Computed values

TiO2 (space group #62), +4.5% isotropic strain within the (010) plane / Buckingham (force field) (remark: doubtful: it relaxed to a cell whose proportions differ from the given one's by over 8%) / elastic strain energy 44.49 meV/atom / mean in-plane stress σ∥ (positive = tensile) 8.263 GPa
NbTaLi2O6 (space group #148), -4.5% biaxial (11-20) strain at constant perpendicular cell length / DFT-PBE / elastic strain energy 57.08 meV/atom / mean in-plane stress σ∥ (positive = tensile) -19.94 GPa
TaSnS3Se, sheet, +2% biaxial strain in its plane / SevenNet-0 (machine-learned potential) / elastic strain energy 4.775 meV/atom / mean normal membrane stress (tension positive) 0.943 N/m
ordered Sc0.125Al0.875N (space group #8), shear strain of +1.5% between the [100] and [001] directions / DFT-PBEsol / elastic strain energy 0.786 meV/atom / shear stress τ 1.548 GPa
HfCoNi2Si4 (space group Pm), +1% uniaxial strain along [100] / MACE-MPA-0 (machine-learned potential) / elastic strain energy 0.433 meV/atom / axial stress under uniaxial loading (tensile positive) 1.058 GPa
GaIn3Te3Se (space group #71), +1.6% [100] uniaxial strain / PET-OMAD-S (machine-learned potential) / elastic strain energy 1.244 meV/atom / axial stress under uniaxial loading (tensile positive) 0.891 GPa
Ga3AlN2P2 (space group #156), +1.6% isotropic strain within the (0001) plane / DFT (LDA) (remark: doubtful: it includes the strain energy of another functional's geometry) / elastic strain energy 10.97 meV/atom
Ti5ZrN4O6 (space group #8), +1% biaxial (001) strain at constant perpendicular cell length / MACE-MPA-0+D3(BJ) (machine-learned potential) / elastic strain energy 2.918 meV/atom / mean in-plane stress σ∥ (positive = tensile) 3.796 GPa
L12 Ni3Mn, +1% biaxial (111) strain at constant perpendicular cell length / MEAM (force field) / elastic strain energy 2.798 meV/atom / mean in-plane stress σ∥ (positive = tensile) 3.862 GPa
PI3 (space group R-3), -1.5% uniaxial strain along [1-100], other dimensions held / MACE-MPA-0+D3(BJ) (machine-learned potential) (remark: doubtful: it relaxed to a cell whose proportions differ from the given one's by over 8%) / elastic strain energy 1.105 meV/atom / axial stress under uniaxial loading (tensile positive) -0.739 GPa
Sn2GeSeTe2 (space group #156), +1% biaxial (0001) strain at constant perpendicular cell length / DFT (LDA) / elastic strain energy 1.977 meV/atom / mean in-plane stress σ∥ (positive = tensile) 1.125 GPa
LiSbTe2 (space group P-3m1), -2% uniaxial strain along [0001] / DFT-PBEsol / elastic strain energy 1.465 meV/atom / axial stress under uniaxial loading (tensile positive) -0.831 GPa
W2MoN3 (space group Imm2), +2.4% biaxial strain in the (001) plane, other dimensions held / SevenNet-0 (machine-learned potential) / elastic strain energy 27.86 meV/atom / mean in-plane stress σ∥ (positive = tensile) 16.07 GPa
WHf3C4 (space group #166), +1.2% isotropic strain within the (11-20) plane / SevenNet-0 (machine-learned potential) / elastic strain energy 4.604 meV/atom / mean in-plane stress σ∥ (positive = tensile) 5.093 GPa
corundum-type In2O3, +2.4% isotropic strain within the (0001) plane / PET-OMAD-S+D3(BJ) (machine-learned potential) / elastic strain energy 13.16 meV/atom / mean in-plane stress σ∥ (positive = tensile) 7.021 GPa
ordered Ta0.5Nb0.5P (space group #44), +2% isotropic strain within the (100) plane / WC / elastic strain energy 12.59 meV/atom / mean in-plane stress σ∥ (positive = tensile) 6.167 GPa
NiCo3Si8 (space group #12), +0.5% isotropic strain within the (001) plane / MACE-MPA-0 (machine-learned potential) / elastic strain energy 0.487 meV/atom / mean in-plane stress σ∥ (positive = tensile) 1.188 GPa
CsCl-type CsI, -2.4% isotropic strain within the (110) plane / DFT-PBE / elastic strain energy 3.863 meV/atom / mean in-plane stress σ∥ (positive = tensile) -0.531 GPa
BiFe2AlO6 (space group R3), +2.4% shear strain between [1-100] and [0001] / MACE-MPA-0 (machine-learned potential) / elastic strain energy 1.127 meV/atom / shear stress τ 1.298 GPa
ScGaAl2N4 (space group P-42m), -0.8% biaxial strain in the (001) plane / DFT-PBE / elastic strain energy 1.037 meV/atom / mean in-plane stress σ∥ (positive = tensile) -1.658 GPa
HfSSe, atomically thin sheet, biaxial in-plane strain ε = +1.6% / PET-OMat-S (machine-learned potential) / elastic strain energy 5.608 meV/atom / mean normal membrane stress (tension positive) 1.352 N/m
TiTaSi4 (space group F222), -1.5% biaxial strain in the (001) plane / SevenNet-l3i5 (machine-learned potential) / elastic strain energy 5.770 meV/atom / mean in-plane stress σ∥ (positive = tensile) -4.306 GPa
SnGeSi2O8 (space group #65), -1.6% isotropic strain within the (001) plane / MACE-MPA-0 (machine-learned potential) / elastic strain energy 6.366 meV/atom / mean in-plane stress σ∥ (positive = tensile) -6.922 GPa
Sn2Zn2Ti2Zr (space group #69), -3% isotropic strain within the (010) plane / PET-OMAD-S (machine-learned potential) / elastic strain energy 26.57 meV/atom / mean in-plane stress σ∥ (positive = tensile) -8.396 GPa